With ωB97X-D3(BJ), we obtain for gaseous Ge(O)Me2⁺ (doublet, cation of: dimethyloxogermanium) a zero-point vibrational energy of 2.054 eV.
With ωB97X-D3(BJ), we obtain for gaseous Ge(OH) (name: hydroxogermanium) a zero-point vibrational energy of 0.333 eV.
With ωB97X-D3(BJ), we obtain for gaseous SnCl4(thf)⁻ (doublet, in loosely held pieces, anion of: tetrachloro(tetrahydrofuran)tin) a zero-point vibrational energy of 3.337 eV.
With ωB97X-D3(BJ), we obtain for gaseous AlMe(vinyl)⁻ (singlet, anion of: methyl(vinyl)aluminium) a zero-point vibrational energy of 2.036 eV.
With ωB97X-D3(BJ), we obtain for gaseous V(O)Me (name: methyloxovanadium) a zero-point vibrational energy of 1.000 eV, a min. harmonic vib. freq. of 64 cm-1 and a largest harmonic wavenumber of 3125 cm-1.
Calculations on gaseous Zr(OMe)4(OH2)⁻ (doublet, in loosely held pieces, anion of: aquatetramethoxozirconium) with ωB97X-D3(BJ) (remark: the ion is at best metastable) yield a zero-point vibrational energy of 5.134 eV.
With ωB97X-D3(BJ), we obtain for gaseous Ti(C5Me5)(OMe)2 (name: dimethoxo(pentamethylcyclopentadienyl)titanium) a zero-point vibrational energy of 8.381 eV.
Calculations on gaseous AlMe(NMe2)2⁺ (doublet, cation of: bis(dimethylamido)(methyl)aluminium) with ωB97X-D3(BJ) yield a zero-point vibrational energy of 5.455 eV.
Calculations on gaseous GaBr3(CO) (name: tribromo(carbonyl)gallium) with ωB97X-D3(BJ) yield a zero-point vibrational energy of 0.268 eV, a min. harmonic vib. freq. of 45 cm-1 and a largest harmonic wavenumber of 2309 cm-1.
Calculations on gaseous TiF2(OH)2⁺ (doublet, cation of: difluorodihydroxotitanium) with ωB97X-D3(BJ) yield a zero-point vibrational energy of 0.790 eV, a min. harmonic vib. freq. of 104 cm-1 and a largest harmonic wavenumber of 3831 cm-1.
With ωB97X-D3(BJ), we obtain for gaseous MoCpMe⁻ (doublet, anion of: (cyclopentadienyl)(methyl)molybdenum) a zero-point vibrational energy of 3.275 eV.
With ωB97X-D3(BJ), we obtain for gaseous SeO2 (name: selenium dioxide) a zero-point vibrational energy of 0.156 eV.
Calculations on gaseous RhMe2 (name: dimethylrhodium) with ωB97X-D3(BJ) yield a zero-point vibrational energy of 1.929 eV.
Calculations on gaseous SiH2(SH)⁻ (singlet, anion of: dihydrido(sulfanyl)silicon) with ωB97X-D3(BJ) yield a zero-point vibrational energy of 0.645 eV, a min. harmonic vib. freq. of 182 cm-1 and a largest harmonic wavenumber of 2750 cm-1.
With ωB97X-D3(BJ), we obtain for gaseous RuF3(NH2)⁻ (quartet, anion of: amidotrifluororuthenium) a zero-point vibrational energy of 0.839 eV, a min. harmonic vib. freq. of 119 cm-1 and a largest harmonic wavenumber of 3688 cm-1.
Calculations on gaseous AlH(NEt2)⁺ (singlet, cation of: (diethylamido)hydridoaluminium) with ωB97X-D3(BJ) yield a zero-point vibrational energy of 3.977 eV.